DFT results

We ran r2SCAN+rVV10//rev-vdW-DF2 on NH2NH* dissociation to NHNH* + H* on O/Ru(0001) with 11.8 O atoms/nm² (1.02 nm² of surface per periodic cell) (remark: the same calculation in rev-vdW-DF2 missed its lab check on clean surfaces' barriers) and found that its activation barrier from the adsorbed reactant is 1.80 eV, its reverse activation barrier from the separately adsorbed products is 0.75 eV and its energy of the transition state less that on the clean surface, both relative to the gas is 0.99 eV.

We ran RPBE//rev-vdW-DF2 on the cyclo[C(CH2CH3)(SiI)CHCHCHCH](ad) → C2H5C5H4(ad) + SiI(ad) reaction on the Ni termination of δ-Ni2Si(100) (unit cell with b < a < c) (remark: only an estimate, as no saddle converged) and found that its activation barrier from the adsorbed reactant is 0.63 eV.

We ran rev-vdW-DF2 on the surface dissociation step NHNH(ad) → 2 NH(ad) on TiN(100), N/Ti termination (remark: this method missed its lab check) and found that its activation barrier from the adsorbed reactant is 1.61 eV and its energy of the transition state relative to the gas-phase reactant is -0.43 eV.

We ran r2SCAN+rVV10//rev-vdW-DF2 on the reaction Ti(CH3)Cp2* → Ti(CH3)(Cp)* + (Cp)* on Si-terminated C54-TiSi2(111) (remark: the same calculation in rev-vdW-DF2 missed its lab check; a much lower path may exist; DFT didn't follow the whole path) and found that its activation barrier from the adsorbed reactant is 1.46 eV.

We ran r2SCAN+rVV10//rev-vdW-DF2 on dissociation of adsorbed SiH2OC(CH3)(CHC(CH3)(O)) into acac* and SiH2* on Cu(111) (acac: acetylacetonate) (remark: the same calculation in rev-vdW-DF2 missed its lab check) and found that its activation barrier from the adsorbed reactant is 0.68 eV.

We ran r2SCAN+rVV10//rev-vdW-DF2 on breakdown of SiICH2CHCH2 already adsorbed on Ni/Si-terminated NiSi(111) into CH2CHCH2* and SiI* (remark: the same calculation in rev-vdW-DF2 missed its lab check; the surface itself rearranges) and found that its activation barrier from the adsorbed reactant is 1.07 eV.

When the dissociation of adsorbed NHNH into adsorbed NHN and H on Ir(211) is calculated with optB88-vdW//rev-vdW-DF2 (remark: the same calculation in rev-vdW-DF2 missed its lab check), the activation barrier from the adsorbed reactant is 1.23 eV and the energy of the transition state relative to the gas-phase reactant is -1.73 eV.

We ran r2SCAN+rVV10//rev-vdW-DF2 on the reaction AlH3(N(CH3)3)* → AlH2(N(CH3)3)* + H* on Al/Ni-terminated NiAl(110) precovered with 2.4 acac per nm² (1.64 nm² cell, acac: acetylacetonate) (remark: the same calculation in rev-vdW-DF2 missed its lab check on clean surfaces' barriers) and found that its activation barrier from the adsorbed reactant is 0.24 eV and its energy of the transition state relative to the gas-phase reactant is -1.93 eV.

We ran RPBE//rev-vdW-DF2 on the reaction MoCp(CO)2(NO)* → MoCp(CO)(NO)* + CO* on Mo(110) (remark: it probably has a faster way to split) and found that its activation barrier from the adsorbed reactant is 0.59 eV and its energy of the transition state relative to the gas-phase reactant is -2.91 eV.

We ran RPBE//rev-vdW-DF2 on dissociation of adsorbed CH3CCH3 into CH3CCH2* and H* on Si-terminated t-WSi2(112) (tetragonal) and found that its activation barrier from the adsorbed reactant is 0.73 eV.

We ran optB88-vdW//rev-vdW-DF2 on F atom transfer from adsorbed AlF2 to the Al-terminated RuAl(100) surface, leaving AlF* (remark: the same calculation in rev-vdW-DF2 missed its lab check) and found that its activation barrier from the adsorbed reactant is 0.54 eV.

We ran optB88-vdW//rev-vdW-DF2 on dissociation of adsorbed cyclo[CH2CH2CH2CH2CH2CH2CH2CH] into cyclo[CH2CH2CH2CH2CH2CH2CHCH]* and H* on Rh(211) (remark: the same calculation in rev-vdW-DF2 missed its lab check) and found that its activation barrier from the adsorbed reactant is 0.14 eV.

We ran r2SCAN+rVV10//rev-vdW-DF2 on the reaction Ta(NH2)F* → Ta(NH)F* + H* on N-terminated ε-TaN(10-11) (remark: the same calculation in rev-vdW-DF2 missed its lab check) and found that its activation barrier from the adsorbed reactant is 0.88 eV.

We ran rev-vdW-DF2 on O atom transfer from adsorbed MoO2 to the Si-terminated Mo3Si(110) surface, leaving MoO* (remark: this method missed its lab check) and found that its activation barrier from the adsorbed reactant is 1.22 eV.

We ran RPBE//rev-vdW-DF2 on the reaction HI* → H* + I* on Si-terminated TiSi(210) (axes b < c < a) (remark: the saddle is mainly another motion than the bond's breaking) and found that its activation barrier from the adsorbed reactant is 0.14 eV and its energy of the transition state relative to the gas-phase reactant is -0.06 eV.

We ran RPBE//rev-vdW-DF2 on the reaction SiBr2I* → SiBr2* + I* on Si-terminated ZrSi2(021) (axes c < a < b) and found that its activation barrier from the adsorbed reactant is 0.02 eV.

When Al3Sc(111), Al/Sc-terminated: cyclo[CH2CH2CH2CH2CH2]* → cyclo[CH2CH2CH2CH2CH]* + H* is calculated with r2SCAN+rVV10//rev-vdW-DF2 (remark: the same calculation in rev-vdW-DF2 missed its lab check), the activation barrier from the adsorbed reactant is 1.17 eV and the energy of the transition state relative to the gas-phase reactant is 0.68 eV.

When the reaction (EtCp)* → cyclo[C(CHCH3)CHCHCHCH]* + H* on Si-terminated NiSi2(111) is calculated with rev-vdW-DF2 (remark: this method missed its lab check), the activation barrier from the adsorbed reactant is 0.75 eV.

When the CHCHCCHC* fragmentation step giving CHCCHC* + CH* on an Ni(111) slab is calculated with optB88-vdW//rev-vdW-DF2 (remark: the same calculation in rev-vdW-DF2 missed its lab check; the barrier may be too low, as DFT didn't follow the whole path), the activation barrier from the adsorbed reactant is 1.27 eV.

We ran rev-vdW-DF2 on bond scission in SiCl4* yielding SiCl3* + Cl* on hexagonal MoSi2(10-11) terminated by Si atoms (remark: this method missed its lab check) and found that its activation barrier from the adsorbed reactant is 0.79 eV and its energy of the transition state relative to the gas-phase reactant is 0.37 eV.

When the reaction Rh(C2H4)* → Rh* + C2H4* on Si-terminated MnP-type RhSi(011) (axes b < a < c) is calculated with rev-vdW-DF2 (remark: this method missed its lab check), the activation barrier from the adsorbed reactant is 1.26 eV.

We ran rev-vdW-DF2 on the dissociation of adsorbed CH3CH into adsorbed CH3C and H on Pt(111) (remark: this method missed its lab check) and found that its activation barrier from the adsorbed reactant is 0.17 eV.

We ran optB88-vdW//rev-vdW-DF2 on breakdown of CCCCC already adsorbed on Co/Si-terminated CoSi(100) into CCC* and C2* (remark: the same calculation in rev-vdW-DF2 missed its lab check) and found that its activation barrier from the adsorbed reactant is 1.09 eV.

We ran rev-vdW-DF2 on the reaction CH3O(a) → CH3(a) + O(a) on PtSi(011), Si termination, b < a < c axis convention (remark: this method missed its lab check) and found that its activation barrier from the adsorbed reactant is 2.16 eV.